Calculated properties

compound	system	functional	remark	smallest bond length d(Hf–O) [Å]	longest Hf–O bond length [Å]	distance from surface Hf to the bonded O atom of the adsorbate [Å]
hydroxyl-covered monoclinic HfO2(-111) with OH densities of 2.3 nm⁻² (terminal) and 2.3 nm⁻² (bridging)	surface Hf atom (bonded to 6 O, and to O of the adsorbate; 1.8 Å below the adsorbate-free surface's top heavy atom) beside intact adsorbed CO2, adsorbate coverage of 0.76 per nm²	r2SCAN+rVV10	at best metastable, as a reacted form is lower	2.03	2.29	2.35